We ran HSE06 hybrid DFT on F$_{11}$FeSn$_2$ (Ibam) and found that its largest magnitude of the magnetisation integrated over one Fe-centred atomic sphere is 4.13 μ_B.

We ran r2SCAN meta-GGA on Ca2Mg6In3 (P-62m) and found that its Ca 3d partial density of states at the Fermi level per eV per Ca atom is 0.49, its In 5s partial density of states at the Fermi level per eV per In atom is 0.038 and its In 5p partial density of states at the Fermi level per eV per In atom is 0.91.

We ran r2SCAN meta-GGA on PrY3S6 (P21/m) and found that its bulk modulus is 76 GPa.

When AlCu$_3$Pt$_4$ (I4/mmm) is calculated with r2SCAN meta-GGA, the G is 68.5 GPa, the Young modulus is 186 GPa, the lateral contraction ratio ν is 0.36, the density ρ is 15.2 g/cm3, the bulk modulus (K) is 212 GPa and the elastic anisotropy index Aᵁ is 1.9.

When CaSi$_2$Y$_2$ (P4/mbm) is calculated with r2SCAN meta-GGA, the g(E$_F$) is 0.34 per eV per atom.

When K2Se2S (Cmc21) is calculated with r2SCAN with spin–orbit coupling, the energy separation of the spin-split valence bands is 0.00 meV, the valence-band spin-splitting coefficient α is 0.06 eV Å, the spin-orbit-induced spin splitting in the conduction band is 0.00 meV and the k-linear conduction-band spin-splitting coefficient is 0.24 eV Å.

We ran HSE06 hybrid DFT on CaYO2(O2) (Cm) and found that its calculated band gap E$_g$ is 2.1 eV.

When C$_{21}$H$_{15}$NO$_8$ (P1) is calculated with r2SCAN+rVV10, the number of electrons in occupied 2p states per C atom is 2.6, the occupied C 2p band center relative to the valence band maximum is -4.81 eV, the number of electrons in occupied 1s states per H atom is 0.6, the occupied H 1s band center relative to the valence band maximum is -6.13 eV, the number of electrons in occupied 2p states per O atom is 4.7 and the occupied O 2p band center relative to the valence band maximum is -3.53 eV.

When MoRh$_5$ (Cmmm) is calculated with r2SCAN meta-GGA, the elastic stiffness C11 is 437 GPa, the elastic stiffness C12 is 213 GPa, the elastic stiffness C13 is 204 GPa, the elastic stiffness C22 is 438 GPa, the elastic stiffness C23 is 198 GPa and the elastic stiffness C33 is 439 GPa.

We ran r2SCAN+rVV10 on Br$_3$La$_3$Si (I4$_1$32) and found that its number of electrons in occupied 5d states per La atom is 2.0, its band center ε_5d − E$_F$ of occupied La states is -2.62 eV, its number of electrons in occupied 4f states per La atom is 0.1, its band center ε_4f − E$_F$ of occupied La states is -2.50 eV, its number of electrons in occupied 3p states per Si atom is 2.9 and its band center ε_3p − E$_F$ of occupied Si states is -1.76 eV.

When CoPtV$_2$ (P4/mmm) is calculated with r2SCAN meta-GGA, the ħω_p (intraband, unscreened) is 5.46 eV, the lowest principal unscreened plasma frequency is 4.44 eV, the lowest volume plasmon energy E$_p$ is 12.55 eV, the plasmonic figure of merit −ε′/ε″ at 633 nm is 0.04, the α$_s$ (opaque sample) is 35 % and the fraction of daylight transmitted by a 10-nm-thick film is 12 %.

When tricopper silicide (I4/mmm) is calculated with r2SCAN meta-GGA, the volume is 12 A^3/atom.

When Ag$_3$GaPd$_4$ (I4/mmm) is calculated with r2SCAN meta-GGA, the magnitude of e²qQ/h at the Ga site is 5.68 MHz and the highest ν$_{NQR}$(Ga) is 2.84 MHz.

We ran HSE06 hybrid DFT on spiroffite (Mn$_2$O$_8$Te$_3$) and found that its calculated minimum direct band gap is 3.79 eV and its calculated band gap with SOC is 3.72 eV.

When C$_{14}$H$_{14}$O$_2$S (Pc) is calculated with r2SCAN+rVV10, the Pugh's ductility index (B/G) is 1.83, the longitudinal elastic wave velocity (v$_l$) is 3.63 km/s, the sound velocity v$_T$ (shear mode) is 2.04 km/s, the Debye velocity is 2.27 km/s, the Debye temperature θ$_D$ is 323 K and the theoretical minimum κ$_L$ is 0.98 W/mK.

We ran r2SCAN+rVV10 on BiRuV (P4/nmm) and found that its ε$_1$ at 633 nm is 9.0 and its ε″(633 nm) is 28.